Crystal	Symmetry	System	Method	Remark	n<sub>defect</sub> for a 10% reduction in κ<sub>L</sub> at 300 K [cm⁻³]	n<sub>defect</sub> for a 50% reduction in κ<sub>L</sub> at 300 K [cm⁻³]
3C-SiC	F-43m	vacancy on Si's site, charge +2, no free-carrier scattering	HSE06 (partly with r2SCAN force constants) + T-matrix and Boltzmann transport	the same calculation in r2SCAN missed its lab check on dopants that give free carriers; the defect's scattering is probably a little low; may not be converged in the phonon mesh; the change in the bonds probably reaches beyond the atoms calculated; rough, as its electronic state depends on the k-points; a lower structure may have been missed; this charge state may not be the stable one	2.6e+18	3.6e+19